Relaxed structures from a DFT study of Mn on B's site at the B core of the 30° Shockley partial in BP (F-43m)

They can include metastable forms and reference structures, such as a clean host or a free molecule. Learned potentials proposed many of the starting structures, and made any amorphous part.

The defect in the dipole's cell (B287MnP288, net moment 4 μB), relaxed in r2SCAN:
576
Lattice="17.1489 -15.7539 0.7958 16.2748 15.7539 -0.6512 0 0 12.8304" pbc="T T T"
P 10.006 7.539 -0.261
B 11.884 8.181 -0.163
B 22.994 8.191 -0.191
P 11.907 10.154 -0.152
B 13.817 2.941 -0.053
P 13.772 4.904 -0.108
P 19.335 4.908 -0.083
B 15.626 5.557 -0.085
B 21.172 5.571 -0.122
P 15.611 7.521 -0.097
P 21.156 7.525 -0.131
B 17.464 8.174 -0.09
P 17.473 10.137 -0.067
B 13.782 10.802 -0.078
B 19.322 10.789 -0.083
P 17.542 2.287 -0.018
B 19.376 2.948 -0.041
P 13.84 12.771 -0.004
P 19.349 12.752 -0.031
B 15.706 13.428 0.015
P 10.334 -0.367 0.144
B 12.125 0.314 0.071
P 25.036 -2.901 0.242
B 10.367 -2.343 0.242
B 8.579 -5.026 0.382
B 25.243 -4.884 0.396
P 8.581 -3.115 0.376
P 6.721 -5.628 0.473
B 4.91 -2.348 0.576
Mn 27.13 -2.2 0.681
P 4.96 -0.353 0.708
B 3.179 0.333 0.792
P 32.971 -0.337 0.938
B 31.155 0.336 0.99
P 3.365 2.31 0.961
B 5.265 2.953 1.032
P 5.305 4.924 1.098
B 7.189 5.556 1.248
P 27.389 -0.095 1.284
B 27.6 3.04 1.261
P 27.62 4.977 1.274
B 9.072 8.23 1.302
P 9.144 2.241 1.426
P 25.753 2.445 1.442
P 10.962 4.901 1.415
B 23.932 5.613 1.384
P 23.922 7.552 1.387
B 11.001 2.929 1.483
B 22.14 2.968 1.507
P 16.561 4.903 1.529
P 22.105 4.927 1.47
B 12.827 5.558 1.476
B 18.406 5.559 1.521
P 12.818 7.527 1.458
P 18.389 7.519 1.51
B 14.682 8.178 1.503
B 20.233 8.173 1.484
P 14.699 10.146 1.528
P 20.235 10.127 1.501
B 16.56 10.799 1.548
P 7.675 -0.541 1.599
B 20.4 0.332 1.636
P 14.762 2.285 1.576
P 20.315 2.296 1.563
B 16.605 2.941 1.574
P 16.605 12.766 1.611
B 18.458 13.424 1.6
P 13.024 -0.343 1.708
P 18.57 -0.33 1.666
P 24.079 -0.263 1.661
B 9.384 0.292 1.714
B 14.853 0.322 1.676
P 14.968 -13.429 1.77
B 16.825 -12.77 1.756
P 16.867 -10.805 1.812
B 18.727 -10.154 1.825
P 18.742 -8.187 1.846
B 15.034 -7.528 1.846
P 15.018 -5.569 1.832
B 16.861 -4.914 1.818
P 11.287 -2.979 1.848
P 16.816 -2.951 1.77
B 13.11 -2.306 1.786
B 18.656 -2.294 1.764
B 13.187 -10.133 1.866
P 13.19 -8.181 1.878
B 20.604 -7.536 1.881
P 20.595 -5.564 1.861
B 11.319 -4.938 1.889
B 22.456 -4.901 1.912
P 22.403 -2.924 1.854
B 24.25 -2.226 1.875
P 24.352 -8.204 2.016
B 9.497 -7.561 1.976
P 9.49 -5.62 1.979
B 7.651 -2.437 1.967
P 26.233 -5.518 2.063
B 5.801 -4.981 2.099
P 5.814 -3.037 2.131
B 25.734 0.608 2.051
B 28.138 -4.904 2.235
B 6.03 0.296 2.281
P 28.32 -2.923 2.429
B 30.155 -2.295 2.446
P 2.272 -0.342 2.38
B 0.457 0.333 2.43
P 30.267 -0.309 2.598
P 6.215 2.261 2.627
B 28.513 0.432 2.737
P 28.53 2.393 2.83
B 8.131 2.87 2.937
P 8.133 4.873 2.896
B 26.697 5.627 2.9
P 10.006 7.547 2.945
B 24.828 3.145 3.008
P 24.834 5.037 2.992
B 10.005 5.553 2.981
B 11.882 8.188 3.045
B 23.001 8.183 3.018
P 11.96 2.275 3.135
P 23.053 2.34 3.119
P 13.769 4.903 3.1
P 19.34 4.907 3.124
B 15.624 5.557 3.123
B 21.178 5.57 3.085
P 15.611 7.522 3.111
P 21.159 7.524 3.076
B 17.465 8.175 3.118
P 17.477 10.139 3.14
P 11.902 10.167 3.064
B 13.782 10.809 3.136
B 19.329 10.793 3.123
B 23.086 0.358 3.213
P 17.548 2.287 3.188
B 13.812 2.938 3.156
B 19.383 2.946 3.165
P 13.87 12.779 3.234
P 19.366 12.758 3.175
B 15.722 13.432 3.248
P 17.729 -13.436 3.348
P 15.805 -0.334 3.284
P 21.297 -0.315 3.274
B 12.066 0.313 3.3
B 17.636 0.324 3.263
B 19.602 -12.774 3.368
B 14.089 -12.735 3.407
P 19.651 -10.809 3.429
B 15.956 -10.138 3.427
P 15.963 -8.179 3.446
B 17.813 -7.529 3.446
P 17.798 -5.566 3.43
B 14.088 -4.918 3.436
B 19.649 -4.912 3.446
P 14.047 -2.958 3.391
P 19.599 -2.948 3.394
B 15.879 -2.297 3.363
B 21.438 -2.279 3.412
P 10.232 -0.374 3.373
P 14.11 -10.783 3.451
B 21.525 -10.164 3.485
P 21.545 -8.187 3.501
B 12.265 -7.532 3.494
P 12.252 -5.58 3.481
P 23.422 -5.543 3.549
B 10.351 -2.33 3.454
P 10.426 -8.193 3.557
B 23.417 -7.533 3.587
B 8.554 -4.961 3.596
B 25.3 -4.859 3.63
P 8.541 -3 3.592
P 25.325 -2.863 3.565
P 6.719 -5.623 3.682
B 4.944 -2.35 3.782
B 27.27 -2.237 3.937
P 5.081 -0.371 3.89
B 25.794 0.561 3.911
B 3.252 0.323 3.972
P 27.483 -0.265 4.234
P 32.96 -0.333 4.174
B 31.146 0.348 4.231
P 3.378 2.305 4.16
B 5.272 2.944 4.228
P 5.31 4.92 4.3
B 27.613 3.06 4.445
P 25.79 2.416 4.503
P 27.622 4.989 4.48
B 7.19 5.552 4.453
B 9.07 8.216 4.516
P 9.117 2.231 4.642
P 10.956 4.896 4.623
B 23.929 5.622 4.623
P 23.921 7.557 4.616
B 10.988 2.92 4.692
B 22.134 2.971 4.727
P 16.562 4.903 4.734
P 22.102 4.93 4.688
B 12.824 5.553 4.682
B 18.406 5.558 4.726
P 12.817 7.524 4.663
P 18.389 7.517 4.716
B 14.682 8.175 4.71
B 20.232 8.171 4.691
P 14.7 10.142 4.735
P 20.233 10.124 4.711
P 24.174 -0.26 4.76
P 14.765 2.283 4.778
P 20.31 2.297 4.78
B 16.606 2.941 4.779
B 16.563 10.797 4.755
P 16.62 12.764 4.823
B 18.471 13.424 4.809
P 13.04 -0.343 4.896
P 18.56 -0.33 4.891
B 14.863 0.321 4.869
B 20.384 0.333 4.867
P 14.972 -13.422 4.988
B 16.828 -12.765 4.971
P 16.869 -10.801 5.022
B 18.729 -10.149 5.034
P 15.018 -5.568 5.041
B 16.861 -4.913 5.026
P 11.29 -2.98 5.048
P 16.814 -2.951 4.98
P 22.44 -2.917 5.045
B 13.112 -2.306 4.987
B 18.652 -2.294 4.975
B 9.274 0.28 4.982
B 13.19 -10.128 5.072
P 13.192 -8.178 5.087
P 18.745 -8.182 5.053
B 15.035 -7.526 5.055
B 20.609 -7.53 5.089
P 20.602 -5.558 5.067
B 11.32 -4.938 5.091
B 22.467 -4.893 5.118
B 24.313 -2.219 5.076
P 24.354 -8.208 5.224
B 9.497 -7.56 5.175
P 9.492 -5.621 5.168
P 26.233 -5.543 5.285
B 5.797 -4.986 5.312
B 7.626 -2.43 5.265
P 5.802 -3.045 5.357
B 28.116 -4.913 5.451
P 28.157 -2.933 5.548
B 30.058 -2.303 5.622
P 2.304 -0.343 5.569
B 0.488 0.334 5.623
B 5.915 0.314 5.555
P 7.614 -0.537 5.666
P 30.166 -0.317 5.814
P 6.189 2.272 5.849
B 28.32 0.372 5.912
P 28.471 2.349 6.017
B 8.12 2.877 6.148
P 8.127 4.873 6.106
B 26.701 5.617 6.108
B 24.899 2.973 6.197
P 24.869 4.944 6.191
B 10.004 5.547 6.19
P 10.006 7.536 6.153
B 11.881 8.181 6.247
B 22.994 8.193 6.228
P 11.969 2.275 6.338
P 23.079 2.317 6.318
P 13.773 4.898 6.303
P 19.334 4.909 6.332
B 15.626 5.555 6.329
B 21.171 5.573 6.294
P 15.613 7.519 6.317
P 21.156 7.526 6.284
B 17.466 8.172 6.325
P 17.475 10.135 6.348
P 11.898 10.158 6.264
B 13.774 10.803 6.337
B 19.325 10.789 6.332
B 23.221 0.361 6.396
P 17.541 2.287 6.397
B 13.818 2.937 6.359
B 19.374 2.949 6.374
P 13.825 12.772 6.412
P 19.356 12.752 6.387
B 15.701 13.43 6.435
P 15.786 -0.334 6.494
P 21.371 -0.317 6.462
B 12.125 0.313 6.485
B 17.614 0.324 6.474
P 17.741 -13.435 6.553
B 14.056 -12.761 6.614
B 19.61 -12.777 6.571
P 19.654 -10.81 6.634
B 15.948 -10.148 6.636
P 17.799 -5.567 6.637
B 14.082 -4.918 6.644
P 14.038 -2.958 6.599
P 19.61 -2.945 6.594
B 15.869 -2.298 6.569
B 21.465 -2.28 6.607
P 10.333 -0.368 6.559
P 14.095 -10.799 6.659
B 21.527 -10.168 6.691
P 15.959 -8.184 6.653
P 21.545 -8.191 6.707
B 12.262 -7.535 6.703
B 17.812 -7.531 6.653
P 12.246 -5.581 6.69
B 19.653 -4.911 6.651
B 10.367 -2.344 6.658
P 10.419 -8.192 6.767
B 23.416 -7.538 6.794
P 23.416 -5.548 6.758
B 8.579 -5.025 6.799
B 25.289 -4.865 6.842
P 8.581 -3.115 6.792
P 25.293 -2.86 6.795
P 6.72 -5.627 6.89
B 4.915 -2.348 6.993
B 27.214 -2.256 7.14
P 4.961 -0.353 7.125
B 3.18 0.333 7.21
P 32.97 -0.336 7.353
B 31.153 0.336 7.405
P 3.365 2.31 7.377
B 5.265 2.951 7.447
P 27.37 -0.288 7.532
P 5.304 4.921 7.513
B 27.599 3.024 7.669
P 27.618 4.966 7.69
B 7.186 5.549 7.663
B 9.068 8.205 7.722
P 9.143 2.239 7.841
P 25.767 2.393 7.843
P 10.963 4.896 7.828
B 23.932 5.611 7.802
P 23.922 7.55 7.805
B 11.001 2.926 7.897
B 22.137 2.969 7.921
P 16.56 4.903 7.943
P 22.103 4.927 7.885
B 12.829 5.546 7.883
B 18.405 5.559 7.936
P 12.822 7.508 7.86
P 18.389 7.518 7.926
B 14.682 8.172 7.914
B 20.233 8.172 7.9
P 14.699 10.14 7.938
P 20.235 10.127 7.917
P 7.675 -0.542 8.015
B 20.395 0.333 8.047
P 14.761 2.284 7.99
P 20.312 2.297 7.977
B 16.604 2.941 7.989
B 16.559 10.796 7.96
P 16.606 12.763 8.021
B 18.459 13.423 8.013
P 13.023 -0.343 8.124
P 18.565 -0.33 8.078
P 24.07 -0.275 8.077
B 9.384 0.291 8.129
B 14.852 0.322 8.091
P 14.969 -13.433 8.186
B 16.825 -12.771 8.172
P 16.867 -10.807 8.227
B 18.727 -10.155 8.24
P 15.016 -5.571 8.246
B 16.858 -4.915 8.231
P 16.809 -2.952 8.18
B 13.109 -2.306 8.201
B 18.646 -2.295 8.17
B 13.184 -10.139 8.281
P 13.188 -8.185 8.294
P 18.742 -8.188 8.26
B 15.032 -7.531 8.261
B 20.604 -7.537 8.296
P 20.594 -5.566 8.274
B 11.318 -4.938 8.305
B 22.454 -4.904 8.326
P 11.287 -2.979 8.264
P 22.415 -2.931 8.256
B 24.272 -2.237 8.307
P 24.35 -8.214 8.432
B 9.496 -7.56 8.394
P 9.49 -5.62 8.396
B 7.652 -2.437 8.384
B 25.76 0.529 8.415
P 26.23 -5.557 8.488
B 5.802 -4.981 8.516
P 5.816 -3.037 8.548
B 28.117 -4.938 8.65
P 28.151 -2.961 8.715
B 6.03 0.295 8.697
B 30.06 -2.32 8.818
P 2.269 -0.343 8.796
B 0.451 0.33 8.845
P 30.243 -0.34 8.994
P 6.214 2.258 9.043
B 28.461 0.325 9.088
P 28.51 2.324 9.217
P 8.131 4.866 9.311
B 26.697 5.615 9.313
B 8.13 2.865 9.352
B 24.837 3.109 9.409
P 24.839 5.012 9.4
B 10.004 5.541 9.397
P 10.005 7.526 9.359
B 11.888 8.15 9.44
B 23.001 8.183 9.434
P 11.91 10.105 9.447
P 23.049 2.334 9.528
P 13.769 4.901 9.514
P 19.339 4.907 9.539
B 15.624 5.556 9.537
B 21.177 5.57 9.5
P 15.611 7.52 9.524
P 21.159 7.524 9.491
B 17.465 8.174 9.532
B 13.775 10.791 9.542
B 19.328 10.792 9.538
B 23.074 0.357 9.622
P 11.959 2.274 9.551
P 17.547 2.287 9.604
B 13.812 2.937 9.571
B 19.382 2.946 9.58
P 17.476 10.138 9.554
P 13.836 12.762 9.61
P 19.365 12.757 9.588
B 15.702 13.424 9.638
P 15.803 -0.334 9.699
P 21.287 -0.318 9.682
B 12.066 0.313 9.716
B 17.634 0.324 9.678
P 17.726 -13.439 9.763
B 14.071 -12.766 9.818
B 19.599 -12.777 9.784
P 19.648 -10.813 9.845
B 15.947 -10.151 9.842
P 17.792 -5.572 9.843
P 14.046 -2.959 9.806
P 19.579 -2.952 9.791
B 15.878 -2.297 9.776
B 21.408 -2.285 9.798
P 10.232 -0.374 9.789
P 14.099 -10.804 9.865
B 21.521 -10.169 9.9
P 15.956 -8.188 9.86
P 21.539 -8.195 9.916
B 12.264 -7.537 9.909
B 17.808 -7.535 9.86
P 12.251 -5.583 9.897
B 14.087 -4.92 9.851
B 19.64 -4.918 9.856
B 10.352 -2.33 9.87
P 10.425 -8.201 9.973
B 23.41 -7.545 10.001
P 23.408 -5.558 9.962
B 8.554 -4.96 10.012
B 25.283 -4.883 10.041
P 8.542 -3 10.008
P 25.276 -2.887 9.988
P 6.719 -5.623 10.098
B 4.944 -2.35 10.197
B 27.222 -2.296 10.307
P 5.08 -0.372 10.305
B 25.79 0.51 10.303
B 3.25 0.321 10.386
P 27.464 -0.328 10.643
P 32.944 -0.342 10.582
B 31.119 0.326 10.641
P 3.376 2.302 10.576
B 5.27 2.941 10.643
P 5.306 4.915 10.716
B 27.609 3.02 10.845
P 25.787 2.377 10.911
P 27.621 4.963 10.888
B 7.186 5.544 10.868
B 9.063 8.2 10.928
P 10.956 4.894 11.04
B 23.931 5.612 11.031
P 23.923 7.551 11.026
P 9.117 2.23 11.058
B 10.989 2.919 11.109
B 22.134 2.969 11.139
P 22.102 4.927 11.101
B 12.824 5.551 11.099
B 18.406 5.558 11.142
P 12.818 7.519 11.076
P 18.388 7.517 11.132
B 14.682 8.173 11.124
B 20.231 8.171 11.106
P 14.7 10.141 11.147
P 20.231 10.124 11.126
P 24.146 -0.277 11.16
P 14.765 2.285 11.195
P 20.31 2.296 11.194
B 16.606 2.942 11.195
P 16.561 4.903 11.15
B 16.561 10.796 11.167
P 16.608 12.762 11.225
B 18.462 13.422 11.216
P 13.041 -0.342 11.312
P 18.559 -0.331 11.305
B 14.863 0.322 11.285
B 20.383 0.332 11.28
P 14.959 -13.44 11.4
B 16.818 -12.774 11.385
P 16.862 -10.81 11.437
B 18.722 -10.157 11.449
B 16.859 -4.916 11.441
P 16.812 -2.953 11.394
P 22.357 -2.933 11.42
B 13.113 -2.306 11.403
B 18.651 -2.295 11.386
B 24.173 -2.244 11.427
B 9.274 0.28 11.398
B 13.185 -10.141 11.485
P 13.189 -8.186 11.501
P 18.737 -8.191 11.468
B 15.032 -7.531 11.469
B 20.598 -7.541 11.503
P 15.016 -5.572 11.456
P 20.586 -5.571 11.479
B 11.32 -4.939 11.506
B 22.441 -4.909 11.524
P 11.291 -2.98 11.464
P 24.346 -8.22 11.639
B 9.497 -7.563 11.588
P 9.492 -5.623 11.583
P 26.221 -5.569 11.689
B 5.796 -4.986 11.727
B 7.625 -2.43 11.68
B 28.136 -5.018 11.818
P 28.229 -3.101 11.797
P 5.801 -3.045 11.773
B 30.071 -2.335 12.017
P 2.299 -0.344 11.981
B 0.48 0.329 12.033
B 5.914 0.314 11.969
P 7.614 -0.537 12.081
P 30.152 -0.343 12.234
B 28.306 0.337 12.343
P 6.189 2.272 12.265
P 28.462 2.336 12.432
P 8.127 4.874 12.522
B 26.703 5.609 12.517
B 8.12 2.877 12.565
B 24.896 2.97 12.607
P 24.869 4.94 12.6
B 10.004 5.549 12.608
P 23.078 2.316 12.732
B 23.222 0.36 12.809
P 11.969 2.276 12.754
P 15.788 -0.335 12.911
P 21.37 -0.318 12.877
B 17.616 0.323 12.89
P 17.735 -13.44 12.966
B 14.049 -12.771 13.028
B 19.605 -12.781 12.986
P 19.649 -10.816 13.049
P 14.041 -2.958 13.015
P 19.603 -2.946 13.011
B 15.874 -2.298 12.987
B 21.449 -2.282 13.02
P 14.091 -10.805 13.073
B 15.944 -10.152 13.05
B 21.521 -10.175 13.105
P 15.956 -8.187 13.068
P 21.535 -8.202 13.122
B 12.262 -7.537 13.116
B 17.809 -7.534 13.068
P 12.246 -5.582 13.105
P 17.796 -5.569 13.053
B 14.083 -4.919 13.06
B 19.649 -4.913 13.067
P 10.421 -8.197 13.178
B 23.399 -7.554 13.208
P 23.391 -5.575 13.166
